## Au6Zn8Ga (R-3, No. 148)
LDA results
electronic density of states near the Fermi level (within about 0.4 eV): 0.268 states/eV per atom

## MnAlB (C2/m), (010) surface, 4.4 Å film
LDA results
net magnetization: 0.66 μ_B/atom

## Pd3Se4 (C2/m), (110) surface, 10.9 Å film
r2SCAN+D3(BJ) results
γ_surf: 0.74 J m-2

## NbW4Mo (Amm2), (110) surface, 7.8 Å film
r²SCAN results
γ_surf: 3.57 J m-2

## IrAsTe (P213, No. 198), (001) surface, 6.2 Å thick
HSE results
calculated direct gap Eg,dir: 0.977 eV

## LiTl (Pm-3m), (110) surface, 7.2 Å film
HISS results
electronic density of states near the Fermi level (within about 0.2 eV): 0.384 states/eV per atom

## Y6GaBi2 (P-62m), neutral Ga interstitial, 27-atom cell
r²SCAN results
displacement d_max of the most displaced host atom: 1.230 angstrom

## SrCaNb2O6 (I-42m, No. 121), (100) surface, 11.2 Å thick
HSE12s results
calculated bandgap: 0.00 eV

## Ru2Ir2Co3 (Cm, No. 8)
r²SCAN results
net magnetization: 0.90 μ_B/atom

## Ta3W2Mo (Cmmm, No. 65), (010) surface, 6.8 Å thick
r2SCAN+SOC results
work function φ: 4.80 eV

## LaIrAuAl5 (Imm2, No. 44)
GGA-PBEsol results
electronic density of states near the Fermi level (within about 0.2 eV): 0.323 states/eV per atom

## wolframite-type GaNbO4, (001) surface, 12.4 Å thick
r2SCAN+D3(BJ)-ATM results
calculated direct gap Eg,dir: 3.123 eV

## Sc3RuCoGa4 (P3), Cd substituting for Ga (4-fold site), 1 in 12
r²SCAN results
a: 7.259 angstrom
unit-cell edge length c: 3.259 angstrom
mean dopant-site bond length (CN = 4): 2.727 angstrom
per-atom volume change ΔV/V0: 1.434 %

## Zr3Ti3Sn2 (Pm, No. 6)
BEEF-vdW results
formation energy: -0.27 eV atom⁻¹

## HfV2SnS8 (Pm, No. 6), atomically thin sheet, 1L
r2SCAN+D3(BJ) results
mean nearest-neighbor separation: 2.413 angstrom
thickness d from the bottommost to the topmost atom: 3.030 angstrom
a: 3.483 angstrom
lattice parameter b: 12.04 angstrom

## Ti3AsSe3 (P63/m, No. 176), (0001) surface, 7.0 Å thick
GGA-PBEsol results
work function φ: 4.52 eV